Calculated properties

Compound; Space group; System; Method; Remark; Result
Ni monovacancy on the Al termination of CsCl-type NiAl(111); -; ideal cut, lowest-energy termination; PBEsol; "the same calculation in r2SCAN missed its lab check on pure metals' adatoms; this ideal face wouldn't be stable in equilibrium"; "barrier height for migration 1.91 eV; diffusion activation energy including the defect formation energy, for the stoichiometric crystal at 300 °C 2.95 eV"
3C-silicon carbide; F4̄3m; interstitial germanium diffusion, path: the lowest for long-range travel, charge 0; r²SCAN; not checked against measurements; barrier height for migration 1.93 eV
β-gallium(III) oxide; C2/m; interstitial copper diffusion, path: the lowest for long-range travel along one line, charge +1; PBEsol; not checked against measurements; "barrier height for migration 0.21 eV; pressure derivative of the migration barrier, dE_m/dP -0.3 Å^3; strain derivative of the migration barrier for biaxial strain in the (001) plane (tensile positive) 8 meV/%; change in migration barrier per unit tensile strain, uniaxial stress along [100] -3 meV/%"
Ta₂AlC; P6₃/mmc; vacancy-mediated ruthenium diffusion, on Al's site, paired with a vacancy of Al; HSE06 on r²SCAN geometries; "not checked against measurements; a hybrid on so coarse a k-mesh is unreliable in a metal; activation energies built on it missed their lab check"; "barrier to migration parallel to the (001) plane 1.32 eV; maximum saddle-point energy of the dopant-moving jumps, with the lowest dopant–vacancy pair as zero 1.32 eV"
diffusion of the interstitial C along the Σ5 (310)[001] symmetric tilt grain boundary in CsCl-type RuAl; -; -; PBEsol; not checked against measurements; "barrier height for diffusive migration along [001] 0.51 eV; barrier height for diffusive migration along [13̄0] 2.13 eV; migration barrier along the easiest direction, referenced to bulk -1.21 eV; migration barrier in the easiest direction minus the bulk's, plus the segregation energy -2.08 eV"
diffusion of the As interstitial or interstitialcy along the Σ5 (310)[001] symmetric tilt grain boundary in diamond-cubic Si; -; charge 0; DD-PBE0; not checked against measurements; "barrier height for diffusive migration along [001] 0.76 eV; barrier height for diffusive migration along [13̄0] 0.72 eV; migration barrier along the easiest direction, referenced to bulk 0.51 eV; migration barrier in the easiest direction minus the bulk's, plus the segregation energy -0.91 eV"
the Si adatom on Si-terminated CrB-type ZrSi(010); -; ideal cut, lowest-energy termination; RPBE; the same calculation in r2SCAN missed its lab check on pure metals' adatoms; "E_m∥, migration barrier in the [001] direction 0.90 eV; activation energy for diffusion along [001] (formation + migration), stoichiometric crystal at 300 °C 1.36 eV; E_m⊥, migration barrier perpendicular to the [001] direction 0.90 eV; diffusion activation energy Q = E_f + E_m across [001], stoichiometric crystal at 300 °C 1.36 eV"
TaSi2; P6222; Ti migration by the interstitial mechanism; RPBE on r²SCAN geometries; not checked against measurements; "energy barrier for migration parallel to [001] 0.51 eV; migration barrier in all three dimensions 0.52 eV; formation energy of the highest transition state for Ti migration, referenced to bulk Ti 4.95 eV"
cubic boron nitride; -; interstitial oxygen diffusion, path: the lowest for long-range travel, charge 0; HSE06; not checked against measurements; "barrier height for migration 2.58 eV; pressure derivative of the migration barrier, dE_m/dP 1.2 Å^3; biaxial strain sensitivity of the activation energy for migration, (001) plane, tension positive, signed minimum over orientations -89 meV/%; dE_m/dε for in-plane biaxial strain, (001) plane (ε > 0 in tension, max. over orientations) 32 meV/%; (∂E_m/∂ε)_min over orientations, uniaxial stress along [110], tension positive -166 meV/%; max. dE_m/dε over orientations (uniaxial stress ∥ [110], tensile ε > 0) 198 meV/%"
nickel monosilicide; Pnma; interstitial platinum diffusion, axes b < a < c; optB86b-vdW on r²SCAN geometries; not checked against measurements; "energy barrier for migration parallel to [010] 2.72 eV; barrier to migration parallel to the (100) plane 2.92 eV; migration barrier in all three dimensions 2.98 eV; formation energy of the highest transition state for Pt migration, referenced to bulk Pt 3.21 eV; energy of the true interstitial relative to the lowest-energy configuration, in which it occupies a host site 1.80 eV; activation energy for migration as a true interstitial, with no stop on a host atom's site 0.98 eV"
θ-tantalum nitride; -; vacancy-assisted diffusion of substitutional magnesium on tantalum sites, path: the lowest for long-range travel within one plane; r²SCAN; not checked against measurements; "barrier height for migration 3.34 eV; pressure derivative of the migration barrier, dE_m/dP 0.2 Å^3; strain derivative of the migration barrier for biaxial strain in the (001) plane (tensile positive) -32 meV/%; (∂E_m/∂ε)_min over orientations, uniaxial stress along [100], tension positive -41 meV/%; max. dE_m/dε over orientations (uniaxial stress ∥ [100], tensile ε > 0) 39 meV/%"
diffusion of the Al vacancy along the coincidence interface of Al3Sc(111) with Ru(0001); -; matched at 3:13 surface cells, rotated by 16.1°, Ru strained by 2.7% and 2.7%; RPBE; "the same calculation in r2SCAN missed its lab check; an idealized interface"; "barrier height for diffusive migration along [101̄] 0.63 eV; barrier height for diffusive migration along [1̄21̄] 0.63 eV; migration barrier along the easiest direction, referenced to bulk -0.28 eV; migration barrier in the easiest direction minus the bulk's, plus the segregation energy -0.32 eV"
Zr4Al3; P6/mmm; interstitial Al; PBEsol; "the same calculation in r2SCAN missed its lab check on diffusion in compounds; a lower path may exist"; "migration barrier in the basal plane 0.24 eV; sum of defect formation energy and basal-plane migration barrier, stoichiometric crystal at 300 °C 4.32 eV; c-axis migration barrier 0.99 eV; activation energy for diffusion along c (formation + migration), stoichiometric crystal at 300 °C 5.07 eV"
rutile tin dioxide; -; interstitial lithium diffusion, path: the lowest for long-range travel along one line, charge +1; r²SCAN; not checked against measurements; "barrier height for migration 0.13 eV; pressure derivative of the migration barrier, dE_m/dP -0.6 Å^3; strain derivative of the migration barrier for biaxial strain in the (001) plane (tensile positive) -3 meV/%; (∂E_m/∂ε)_min over orientations, uniaxial stress along [100], tension positive -21 meV/%; max. dE_m/dε over orientations (uniaxial stress ∥ [100], tensile ε > 0) 20 meV/%"
the Al vacancy on Al-terminated D023 Al3Zr(110); -; ideal cut, lowest-energy termination; RPBE; the same calculation in r2SCAN missed its lab check on pure metals' adatoms; "E_m∥, migration barrier in the [1̄10] direction 1.16 eV; activation energy for diffusion along [1̄10] (formation + migration), stoichiometric crystal at 300 °C 1.77 eV; E_m⊥, migration barrier perpendicular to the [1̄10] direction 1.23 eV; diffusion activation energy Q = E_f + E_m across [1̄10], stoichiometric crystal at 300 °C 1.84 eV"
tantalum; Im3̄m; interstitial cobalt diffusion; RPBE on r²SCAN geometries; "not checked against measurements; activation energies built on it missed their lab check"; migration barrier in all three dimensions 0.04 eV
monoclinic hafnia; P2₁/c; interstitial helium diffusion, path: the lowest for long-range travel within one plane, charge 0; r²SCAN; not checked against measurements; "barrier height for migration 1.74 eV; pressure derivative of the migration barrier, dE_m/dP 4.8 Å^3; strain derivative of the migration barrier for biaxial strain in the (001) plane (tensile positive) -96 meV/%; change in migration barrier per unit tensile strain, uniaxial stress along [100] -51 meV/%"
the Al adatom on fcc Al(210); -; ideal cut; PBEsol; "the same calculation in r2SCAN missed its lab check; this ideal face wouldn't be stable in equilibrium"; "E_m∥, migration barrier in the [001] direction 0.56 eV; E_m⊥, migration barrier perpendicular to the [001] direction 0.80 eV"
vacant Si site on the Si-terminated (112) facet of LaSi₂ (structure type ThSi₂); -; ideal cut, lowest-energy termination; PBEsol; "the same calculation in r2SCAN missed its lab check on pure metals' adatoms; a lower path may exist; this ideal face wouldn't be stable in equilibrium"; "E_m∥, migration barrier in the [1̄10] direction 3.50 eV; activation energy for diffusion along [1̄10] (formation + migration), stoichiometric crystal at 300 °C 4.52 eV"
diffusion of the interstitial Cu along the Σ13 (510)[001] symmetric tilt grain boundary in rock-salt TiN; -; -; PBEsol; not checked against measurements; barrier height for diffusive migration along [001] 0.58 eV
carbon; Fd3̄m; interstitial manganese diffusion, path: the lowest for long-range travel, charge +1; HSE06; a doubtful electronic state; barrier height for migration 1.97 eV
the Si vacancy on Si-terminated C49 TiSi2(010); -; ideal cut, lowest-energy termination; RPBE; "the same calculation in r2SCAN missed its lab check on pure metals' adatoms; this ideal face wouldn't be stable in equilibrium"; "E_m∥, migration barrier in the [100] direction 0.46 eV; activation energy for diffusion along [100] (formation + migration), stoichiometric crystal at 300 °C 0.78 eV; E_m⊥, migration barrier perpendicular to the [100] direction 0.59 eV; diffusion activation energy Q = E_f + E_m across [100], stoichiometric crystal at 300 °C 0.91 eV; migration energy barrier E_m across [100] with respect to the path's lowest metastable configuration 0.45 eV"
Si monovacancy on the Lu termination of CrB-type LuSi(010); -; ideal cut, lowest-energy termination; r²SCAN; "this method missed its lab check on pure metals' adatoms; uses lower magnetic states in which it wasn't relaxed; this ideal face wouldn't be stable in equilibrium"; "E_m∥, migration barrier in the [001] direction 2.67 eV; activation energy for diffusion along [001] (formation + migration), stoichiometric crystal at 300 °C 4.27 eV; E_m⊥, migration barrier perpendicular to the [001] direction 2.96 eV; diffusion activation energy Q = E_f + E_m across [001], stoichiometric crystal at 300 °C 4.56 eV"
adsorbed atomic Si on Hf/Si-terminated HfSi₂(001) (C49 structure); -; ideal cut; RPBE; "the same calculation in r2SCAN missed its lab check on pure metals' adatoms; this ideal face wouldn't be stable in equilibrium"; "E_m∥, migration barrier in the [100] direction 0.52 eV; transition-state energy above the lowest-lying metastable state on the migration path along [100] 0.09 eV"